DFT results

| crystal | case | theory | remark | result |
|---|---|---|---|---|
| amorphous SiO2 film surface with an areal OH density of 4.1/nm² | reaction O-H* + Ru(C6H6)(chd) → O-Ru(C6H6)(chd·H)* (Ru(C6H6)(chd) = (benzene)(1,3-cyclohexadiene)ruthenium) at a full inhibitor layer of acetic acid (bound by AcOH + OH* → C2H3O2* + H2O; 3.4 per nm²), less one molecule per cell,, surface cell area 1.45 nm², p = 10 Pa | transition-state theory on optB88-vdW//r2SCAN+rVV10 | not checked against measurements; a spectator ligand has slipped on or left its metal; an unconfirmed saddle; one patch of a glass that a learned potential made; the slab has a lower form; with estimated vibrations | Arrhenius activation energy referenced to the adsorbed state at 250 °C 1.34 eV; base-10 logarithm of the unimolecular rate constant from the adsorbed state in s⁻¹ at 250 °C -0.4; log10 of the backward rate constant (s⁻¹) at 250 °C 8.7; log10 of forward reaction events per site per second at 250 °C, disregarding the reverse reaction -6.3 |
| amorphous HfO2 film surface with an areal OH density of 6.7/nm² | reaction [C4H9S]* + MoCl5 → Cl* + [C4H9S]MoCl4 at a full inhibitor layer of butanethiol (bound by BuSH + OH* → C4H9S* + H2O; 3.3 per nm²), surface cell area 1.19 nm², p = 10 Pa | transition-state theory on HSE06-D3(BJ)//r2SCAN+rVV10 | not checked against measurements; an unconfirmed saddle; one patch of a glass that a learned potential made; with estimated vibrations | Arrhenius activation energy referenced to the adsorbed state at 400 °C 0.48 eV; base-10 logarithm of the unimolecular rate constant from the adsorbed state in s⁻¹ at 400 °C 9.6; log10 of the fraction of impinging molecules that react at 400 °C 0.0 |
| amorphous Al2O3 film surface with an areal OH density of 7.2/nm² | reaction Ru(PhEt)(Et-chd) → Ru(PhEt)* + Et-chd (Ru(PhEt)(Et-chd) = (1-ethyl-1,4-cyclohexadiene)(ethylbenzene)ruthenium), surface cell area 1.11 nm², p = 10 Pa | transition-state theory on HSE06-D3(BJ)//r2SCAN+rVV10 | r2SCAN+rVV10 missed its lab check on sticking probabilities; a lower path may exist; an upper limit; from a constrained structure, not a true saddle; one patch of a glass that a learned potential made; the slab has a lower form; with estimated vibrations | Arrhenius activation energy referenced to the adsorbed state at 250 °C 2.56 eV; base-10 logarithm of the unimolecular rate constant from the adsorbed state in s⁻¹ at 250 °C -12.4; log10 of the fraction of impinging molecules that react at 250 °C -19.2 |
| NH2/NH-terminated amorphous Si3N4 (4.3 NH2/nm², 4.3 NH/nm²) | reaction [C5H7O2]* + Mo(CO)6 → [C5H7O2]Mo(CO)5* + CO at a full inhibitor layer of acetylacetone (enol) (bound by Hacac + NH2* → C5H7O2* + NH3; 3.4 per nm²), less one molecule per cell,, surface cell area 1.16 nm², p = 10 Pa | transition-state theory on r2SCAN+rVV10 | not checked against measurements; an unconfirmed saddle; its edge-sharing tetrahedra may be unusually reactive; one patch of a glass that a learned potential made; the slab has a lower form; with estimated vibrations | Arrhenius activation energy referenced to the adsorbed state at 250 °C 1.22 eV; log10 of the forward prefactor in s⁻¹ at 250 °C, with the adsorbed state as the initial state 12.5; base-10 logarithm of the unimolecular rate constant from the adsorbed state in s⁻¹ at 250 °C 0.8; log10 of the backward rate constant (s⁻¹) at 250 °C 6.0; log10 of the fraction of impinging molecules that react at 250 °C -10.5 |
| bare copper(111) | reaction RuO4 → RuO3* + O* at a full inhibitor layer of 1-hexyne (bound by BuCCH → C6H9* + ½ H2; 6.1 per nm²), less one molecule per cell,, surface cell area 1.48 nm², p = 10 Pa | transition-state theory on optB88-vdW//r2SCAN+rVV10 | not checked against measurements; from a constrained structure, not a true saddle; with estimated vibrations | Arrhenius activation energy referenced to the adsorbed state at 250 °C 0.50 eV; base-10 logarithm of the unimolecular rate constant from the adsorbed state in s⁻¹ at 250 °C 8.4; log10 of the backward rate constant (s⁻¹) at 250 °C 12.5; log10 of forward reaction events per site per second at 250 °C, disregarding the reverse reaction 4.3 |
| bare ruthenium(0001) | reaction Ru(tmm)(CO)3 → C7H5O3Ru* + H* (by C-H scission; Ru(tmm)(CO)3 = tricarbonyl(trimethylenemethane)ruthenium) at a full inhibitor layer of 2,2,6,6-tetramethyl-3,5-heptanedione (enol) (bound by Hthd → C11H19O2* + ½ H2; 1.9 per nm²), surface cell area 1.57 nm², p = 10 Pa | transition-state theory on r2SCAN+rVV10 | not checked against measurements; an unconfirmed saddle; the inhibitors move aside, over an unknown barrier; the top may be a constrained point on the way into the layer; with estimated vibrations | Arrhenius activation energy referenced to the adsorbed state at 250 °C 2.11 eV; log10 of the forward prefactor in s⁻¹ at 250 °C, with the adsorbed state as the initial state 12.5; base-10 logarithm of the unimolecular rate constant from the adsorbed state in s⁻¹ at 250 °C -7.8; log10 of the backward rate constant (s⁻¹) at 250 °C 6.7; log10 of the fraction of impinging molecules that react at 250 °C -20.7 |
| bare W(110) | reaction HfCl4 → HfCl3* + Cl* at a full inhibitor layer of isopropanol (bound by iPrOH → C3H7O* + ½ H2; 4.0 per nm²), 1.48 nm² cell, gas at 10 Pa | transition-state theory on rev-vdW-DF2//r2SCAN+rVV10 | not checked against measurements; from a constrained structure, not a true saddle; the inhibitors move aside, over an unknown barrier; the top may be a constrained point on the way into the layer; with estimated vibrations | Arrhenius activation energy referenced to the adsorbed state at 250 °C 1.08 eV; base-10 logarithm of the unimolecular rate constant from the adsorbed state in s⁻¹ at 250 °C 1.7; log10 of the backward rate constant (s⁻¹) at 250 °C -1.1; log10 of forward reaction events per site per second at 250 °C, disregarding the reverse reaction -8.6 |
| bare TiN(100) | reaction [C2H5O]* + HfCl4 → Cl* + [C2H5O]HfCl3 at a full inhibitor layer of ethanol (bound by EtOH → C2H5O* + ½ H2; 6.7 per nm²), less one molecule per cell,, 1.78 nm² cell, gas at 10 Pa | transition-state theory on optB88-vdW//r2SCAN+rVV10 | not checked against measurements; from a constrained structure, not a true saddle; the constraint may raise the top; the products lie above the transition state; with estimated vibrations | Arrhenius activation energy referenced to the adsorbed state at 250 °C 0.52 eV; base-10 logarithm of the unimolecular rate constant from the adsorbed state in s⁻¹ at 250 °C 7.6; log10 of the fraction of impinging molecules that react at 250 °C -3.4 |
| amorphous TiO2 film surface with an areal OH density of 4.1/nm² | reaction [C2H5O]* + Ru(tmm)(CO)3 → [C2H5O]Ru(tmm)(CO)2* + CO (Ru(tmm)(CO)3 = tricarbonyl(trimethylenemethane)ruthenium) at a full inhibitor layer of ethanol (bound by EtOH + OH* → C2H5O* + H2O; 4.1 per nm²), surface cell area 1.46 nm², p = 10 Pa | transition-state theory on rev-vdW-DF2//r2SCAN+rVV10 | not checked against measurements; an unconfirmed saddle; one patch of a glass that a learned potential made; with estimated vibrations | Arrhenius activation energy referenced to the adsorbed state at 250 °C 1.70 eV; base-10 logarithm of the unimolecular rate constant from the adsorbed state in s⁻¹ at 250 °C -3.6; log10 of the backward rate constant (s⁻¹) at 250 °C 9.7; log10 of the fraction of impinging molecules that react at 250 °C -16.5 |